Computed values

formula  symmetry  case  theory  remark  result
hexagonal VReS4  P-6m2  -  PBE+D3(BJ)  -  a-axis lattice constant 3.133 Å; cell parameter along the c axis 11.42 Å; crystal density 6.251 g/cm^3; nearest-neighbor distance averaged over all atoms 2.362 Å; shortest Re–X distance (X in the first shell) 2.394 Å; maximum first-shell bond length around rhenium 2.394 Å
hexagonal InScO3  P63/mmc  at 3 GPa  PET-OMAD-S+D3(BJ) (machine-learned potential)  -  volume per atom 12 A^3/atom
In2SeS  R3m  -  PET-OMat-S+D3(BJ) (machine-learned potential)  -  lowest optical phonon frequency at Γ (imaginary shown as negative) 42.29 cm^-1
FeAlNAs  P3m1  -  PET-OMat-S (machine-learned potential)  not the ground state  B0 77 GPa